Relaxed structures from a DFT study of these cases, among others:
- a parallel bilayer of CdCl2 on SnSe2 in AbC AbC stacking; sites lettered from the bottom, anions in capitals, strained to a common lattice
- a parallel bilayer of CdCl2 on SnSe2 in AbC BcA stacking; sites lettered from the bottom, anions in capitals, strained to a common lattice
- a parallel bilayer of CdCl2 on SnSe2 midway between AbC AbC and AbC BcA stacking; sites lettered from the bottom, anions in capitals, strained to a common lattice
- a parallel bilayer of CdCl2 on SnSe2 in AbC CaB stacking; sites lettered from the bottom, anions in capitals, strained to a common lattice
- a parallel bilayer of CdCl2 on SnSe2 sliding from AbC AbC to AbC BcA stacking; sites lettered from the bottom, anions in capitals, strained to a common lattice
- a parallel bilayer of CdCl2 on SnSe2 with its upper layer shifted 1/6 of the cell's long diagonal from AbC CaB stacking; sites lettered from the bottom, anions in capitals, strained to a common lattice
- a parallel bilayer of CdCl2 on SnSe2 with its upper layer shifted 5/12 of the cell's long diagonal from AbC CaB stacking; sites lettered from the bottom, anions in capitals, strained to a common lattice
- a parallel bilayer of CdCl2 on SnSe2 with its upper layer shifted 7/12 of the cell's long diagonal from AbC CaB stacking; sites lettered from the bottom, anions in capitals, strained to a common lattice

They can include metastable forms, forms that only their symmetry keeps from distorting, and reference structures, such as a clean host or a free molecule. Many lattices were held, and may come from another functional.

A free-standing sheet (1 Cd, 2 Cl, 2 Se and 1 Sn atoms), relaxed in r2SCAN+rVV10:
6
Lattice="3.3035 -1.9073 0 3.3035 1.9073 0 0 0 24" pbc="T T F"
Se 0 0 7.076
Sn 2.202 0 8.656
Se 4.405 0 10.238
Cl 4.405 0 14.023
Cd 0 0 15.472
Cl 2.202 0 16.923

A free-standing sheet (1 Cd, 2 Cl, 2 Se and 1 Sn atoms), relaxed in r2SCAN+rVV10 with the layers' lateral shift held:
6
Lattice="3.3035 -1.9073 0 3.3035 1.9073 0 0 0 24" pbc="T T F"
Se 0.006 0 7.211
Sn 2.206 0 8.791
Se 4.396 0 10.373
Cl 5.518 0 13.888
Cd 1.098 0 15.337
Cl 3.295 0 16.788

A free-standing sheet (1 Cd, 2 Cl, 2 Se and 1 Sn atoms), relaxed in r2SCAN+rVV10:
6
Lattice="3.3035 -1.9073 0 3.3035 1.9073 0 0 0 24" pbc="T T F"
Se 0 0 7.405
Sn 2.202 0 8.986
Se 4.405 0 10.566
Cl 0 0 13.695
Cd 2.202 0 15.143
Cl 4.405 0 16.593

A free-standing sheet (1 Cd, 2 Cl, 2 Se and 1 Sn atoms), relaxed in r2SCAN+rVV10 with the layers' lateral shift held:
6
Lattice="3.3035 -1.9073 0 3.3035 1.9073 0 0 0 24" pbc="T T F"
Se 6.603 0 7.369
Sn 2.2 0 8.95
Se 4.411 0 10.53
Cl 0.544 0 13.73
Cd 2.755 0 15.179
Cl 4.96 0 16.629

A free-standing sheet (1 Cd, 2 Cl, 2 Se and 1 Sn atoms), relaxed in r2SCAN+rVV10 with the layers' lateral shift held:
6
Lattice="3.3035 -1.9073 0 3.3035 1.9073 0 0 0 24" pbc="T T F"
Se 6.605 0 7.344
Sn 2.201 0 8.924
Se 4.408 0 10.504
Cl 1.099 0 13.756
Cd 3.304 0 15.204
Cl 5.508 0 16.655

A free-standing sheet (1 Cd, 2 Cl, 2 Se and 1 Sn atoms), relaxed in r2SCAN+rVV10 with the layers' lateral shift held:
6
Lattice="3.3035 -1.9073 0 3.3035 1.9073 0 0 0 24" pbc="T T F"
Se 0.001 0 7.367
Sn 2.203 0 8.947
Se 4.404 0 10.527
Cl 1.655 0 13.734
Cd 3.854 0 15.181
Cl 6.054 0 16.631

A free-standing sheet (1 Cd, 2 Cl, 2 Se and 1 Sn atoms), relaxed in r2SCAN+rVV10:
6
Lattice="3.3035 -1.9073 0 3.3035 1.9073 0 0 0 24" pbc="T T F"
Se 0 0 7.4
Sn 2.202 0 8.98
Se 4.405 0 10.559
Cl 2.202 0 13.701
Cd 4.405 0 15.148
Cl 0 0 16.599

A free-standing sheet (1 Cd, 2 Cl, 2 Se and 1 Sn atoms), relaxed in r2SCAN+rVV10 with the layers' lateral shift held:
6
Lattice="3.3035 -1.9073 0 3.3035 1.9073 0 0 0 24" pbc="T T F"
Se 6.603 0 7.208
Sn 2.199 0 8.789
Se 4.412 0 10.37
Cl 3.294 0 13.891
Cd 5.508 0 15.34
Cl 1.109 0 16.79

A free-standing sheet (1 Cd, 2 Cl, 2 Se and 1 Sn atoms), relaxed in rev-vdW-DF2:
6
Lattice="3.3224 -1.9182 0 3.3224 1.9182 0 0 0 24" pbc="T T F"
Se 0 0 7.079
Sn 2.215 0 8.684
Se 4.43 0 10.291
Cl 4.43 0 14.006
Cd 0 0 15.463
Cl 2.215 0 16.92

A free-standing sheet (1 Cd, 2 Cl, 2 Se and 1 Sn atoms), relaxed in rev-vdW-DF2 with the layers' lateral shift held:
6
Lattice="3.3224 -1.9182 0 3.3224 1.9182 0 0 0 24" pbc="T T F"
Se 0.007 0 7.208
Sn 2.219 0 8.814
Se 4.419 0 10.42
Cl 5.551 0 13.877
Cd 1.104 0 15.334
Cl 3.312 0 16.791

A free-standing sheet (1 Cd, 2 Cl, 2 Se and 1 Sn atoms), relaxed in rev-vdW-DF2:
6
Lattice="3.3224 -1.9182 0 3.3224 1.9182 0 0 0 24" pbc="T T F"
Se 0 0 7.405
Sn 2.215 0 9.01
Se 4.43 0 10.615
Cl 0 0 13.681
Cd 2.215 0 15.137
Cl 4.43 0 16.594

A free-standing sheet (1 Cd, 2 Cl, 2 Se and 1 Sn atoms), relaxed in rev-vdW-DF2 with the layers' lateral shift held:
6
Lattice="3.3224 -1.9182 0 3.3224 1.9182 0 0 0 24" pbc="T T F"
Se 6.64 0 7.369
Sn 2.212 0 8.974
Se 4.437 0 10.579
Cl 0.546 0 13.717
Cd 2.771 0 15.174
Cl 4.99 0 16.631

A free-standing sheet (1 Cd, 2 Cl, 2 Se and 1 Sn atoms), relaxed in rev-vdW-DF2 with the layers' lateral shift held:
6
Lattice="3.3224 -1.9182 0 3.3224 1.9182 0 0 0 24" pbc="T T F"
Se 6.641 0 7.337
Sn 2.213 0 8.942
Se 4.435 0 10.547
Cl 1.104 0 13.749
Cd 3.323 0 15.205
Cl 5.54 0 16.662

A free-standing sheet (1 Cd, 2 Cl, 2 Se and 1 Sn atoms), relaxed in rev-vdW-DF2 with the layers' lateral shift held:
6
Lattice="3.3224 -1.9182 0 3.3224 1.9182 0 0 0 24" pbc="T T F"
Se 0 0 7.356
Sn 2.215 0 8.961
Se 4.429 0 10.566
Cl 1.664 0 13.73
Cd 3.876 0 15.186
Cl 6.089 0 16.643

A free-standing sheet (1 Cd, 2 Cl, 2 Se and 1 Sn atoms), relaxed in rev-vdW-DF2:
6
Lattice="3.3224 -1.9182 0 3.3224 1.9182 0 0 0 24" pbc="T T F"
Se 0 0 7.388
Sn 2.215 0 8.992
Se 4.43 0 10.597
Cl 2.215 0 13.699
Cd 4.43 0 15.154
Cl 0 0 16.612

A free-standing sheet (1 Cd, 2 Cl, 2 Se and 1 Sn atoms), relaxed in rev-vdW-DF2 with the layers' lateral shift held:
6
Lattice="3.3224 -1.9182 0 3.3224 1.9182 0 0 0 24" pbc="T T F"
Se 6.64 0 7.203
Sn 2.212 0 8.808
Se 4.438 0 10.414
Cl 3.311 0 13.882
Cd 5.54 0 15.339
Cl 1.116 0 16.796

A free-standing sheet (1 Cd, 2 Cl, 2 Se and 1 Sn atoms), relaxed in optB86b-vdW:
6
Lattice="3.314 -1.9134 0 3.314 1.9134 0 0 0 24" pbc="T T F"
Se 0 0 7.08
Sn 2.209 0 8.686
Se 4.419 0 10.294
Cl 4.419 0 13.999
Cd 0 0 15.459
Cl 2.209 0 16.919

A free-standing sheet (1 Cd, 2 Cl, 2 Se and 1 Sn atoms), relaxed in optB86b-vdW with the layers' lateral shift held:
6
Lattice="3.314 -1.9134 0 3.314 1.9134 0 0 0 24" pbc="T T F"
Se 0.007 0 7.209
Sn 2.214 0 8.816
Se 4.408 0 10.423
Cl 5.538 0 13.87
Cd 1.101 0 15.33
Cl 3.303 0 16.79

A free-standing sheet (1 Cd, 2 Cl, 2 Se and 1 Sn atoms), relaxed in optB86b-vdW:
6
Lattice="3.314 -1.9134 0 3.314 1.9134 0 0 0 24" pbc="T T F"
Se 0 0 7.401
Sn 2.209 0 9.007
Se 4.419 0 10.613
Cl 0 0 13.68
Cd 2.209 0 15.138
Cl 4.419 0 16.599

A free-standing sheet (1 Cd, 2 Cl, 2 Se and 1 Sn atoms), relaxed in optB86b-vdW with the layers' lateral shift held:
6
Lattice="3.314 -1.9134 0 3.314 1.9134 0 0 0 24" pbc="T T F"
Se 6.623 0 7.366
Sn 2.207 0 8.972
Se 4.427 0 10.579
Cl 0.545 0 13.714
Cd 2.763 0 15.173
Cl 4.976 0 16.633

A free-standing sheet (1 Cd, 2 Cl, 2 Se and 1 Sn atoms), relaxed in optB86b-vdW with the layers' lateral shift held:
6
Lattice="3.314 -1.9134 0 3.314 1.9134 0 0 0 24" pbc="T T F"
Se 6.625 0 7.334
Sn 2.208 0 8.94
Se 4.424 0 10.546
Cl 1.101 0 13.746
Cd 3.315 0 15.205
Cl 5.526 0 16.665

A free-standing sheet (1 Cd, 2 Cl, 2 Se and 1 Sn atoms), relaxed in optB86b-vdW with the layers' lateral shift held:
6
Lattice="3.314 -1.9134 0 3.314 1.9134 0 0 0 24" pbc="T T F"
Se 0 0 7.354
Sn 2.21 0 8.96
Se 4.418 0 10.566
Cl 1.66 0 13.727
Cd 3.866 0 15.185
Cl 6.074 0 16.645

A free-standing sheet (1 Cd, 2 Cl, 2 Se and 1 Sn atoms), relaxed in optB86b-vdW:
6
Lattice="3.314 -1.9134 0 3.314 1.9134 0 0 0 24" pbc="T T F"
Se 0 0 7.387
Sn 2.209 0 8.993
Se 4.419 0 10.598
Cl 2.209 0 13.695
Cd 4.419 0 15.152
Cl 0 0 16.612

A free-standing sheet (1 Cd, 2 Cl, 2 Se and 1 Sn atoms), relaxed in optB86b-vdW with the layers' lateral shift held:
6
Lattice="3.314 -1.9134 0 3.314 1.9134 0 0 0 24" pbc="T T F"
Se 6.623 0 7.204
Sn 2.206 0 8.81
Se 4.427 0 10.417
Cl 3.302 0 13.875
Cd 5.526 0 15.335
Cl 1.114 0 16.795

A free-standing sheet (1 Cd, 2 Cl, 2 Se and 1 Sn atoms), relaxed in LDA:
6
Lattice="3.2588 -1.8815 0 3.2588 1.8815 0 0 0 24" pbc="T T F"
Se 0 0 7.169
Sn 2.173 0 8.755
Se 4.345 0 10.343
Cl 4.345 0 13.986
Cd 0 0 15.409
Cl 2.173 0 16.831

A free-standing sheet (1 Cd, 2 Cl, 2 Se and 1 Sn atoms), relaxed in LDA with the layers' lateral shift held:
6
Lattice="3.2588 -1.8815 0 3.2588 1.8815 0 0 0 24" pbc="T T F"
Se 0.005 0 7.304
Sn 2.176 0 8.89
Se 4.337 0 10.477
Cl 5.44 0 13.851
Cd 1.084 0 15.274
Cl 3.252 0 16.695

A free-standing sheet (1 Cd, 2 Cl, 2 Se and 1 Sn atoms), relaxed in LDA:
6
Lattice="3.2588 -1.8815 0 3.2588 1.8815 0 0 0 24" pbc="T T F"
Se 0 0 7.52
Sn 2.173 0 9.105
Se 4.345 0 10.692
Cl 0 0 13.634
Cd 2.173 0 15.059
Cl 4.345 0 16.48

A free-standing sheet (1 Cd, 2 Cl, 2 Se and 1 Sn atoms), relaxed in LDA with the layers' lateral shift held:
6
Lattice="3.2588 -1.8815 0 3.2588 1.8815 0 0 0 24" pbc="T T F"
Se 6.513 0 7.481
Sn 2.17 0 9.066
Se 4.352 0 10.654
Cl 0.537 0 13.674
Cd 2.717 0 15.098
Cl 4.893 0 16.519

A free-standing sheet (1 Cd, 2 Cl, 2 Se and 1 Sn atoms), relaxed in LDA with the layers' lateral shift held:
6
Lattice="3.2588 -1.8815 0 3.2588 1.8815 0 0 0 24" pbc="T T F"
Se 6.514 0 7.447
Sn 2.171 0 9.032
Se 4.35 0 10.619
Cl 1.083 0 13.708
Cd 3.259 0 15.132
Cl 5.434 0 16.553

A free-standing sheet (1 Cd, 2 Cl, 2 Se and 1 Sn atoms), relaxed in LDA with the layers' lateral shift held:
6
Lattice="3.2588 -1.8815 0 3.2588 1.8815 0 0 0 24" pbc="T T F"
Se -0.001 0 7.469
Sn 2.173 0 9.054
Se 4.345 0 10.64
Cl 1.631 0 13.687
Cd 3.802 0 15.11
Cl 5.974 0 16.532

A free-standing sheet (1 Cd, 2 Cl, 2 Se and 1 Sn atoms), relaxed in LDA:
6
Lattice="3.2588 -1.8815 0 3.2588 1.8815 0 0 0 24" pbc="T T F"
Se 0 0 7.505
Sn 2.173 0 9.09
Se 4.345 0 10.677
Cl 2.173 0 13.651
Cd 4.345 0 15.073
Cl 0 0 16.495

A free-standing sheet (1 Cd, 2 Cl, 2 Se and 1 Sn atoms), relaxed in LDA with the layers' lateral shift held:
6
Lattice="3.2588 -1.8815 0 3.2588 1.8815 0 0 0 24" pbc="T T F"
Se 6.515 0 7.298
Sn 2.17 0 8.884
Se 4.35 0 10.471
Cl 3.252 0 13.857
Cd 5.433 0 15.28
Cl 1.091 0 16.702

A free-standing sheet (1 Cd, 2 Cl, 2 Se and 1 Sn atoms), relaxed in r2SCAN+rVV10 with the layers' lateral shift held:
6
Lattice="3.3035 -1.9073 0 3.3035 1.9073 0 0 0 24" pbc="T T F"
Se 3.302 1.901 7.29
Sn 2.201 -0.003 8.871
Se 4.407 0.009 10.452
Cl 1.099 0.467 13.81
Cd 3.304 0.479 15.259
Cl 5.507 0.484 16.709
